{"compound": "tetragonal MoNi9Ga2", "space_group": "#123", "system": "Ga_Mo[0] defect, cell size N_atoms = 48", "method": "DFT-PBEsol", "density of states within about 0.4 eV of the Fermi level [states/eV per atom]": 0.820}
{"compound": "monoclinic Ca2Ge3O8(110) slab", "space_group": "#12", "system": "slab thickness = 10.3 Å", "method": "OFR2", "ionization energy [eV]": 6.45}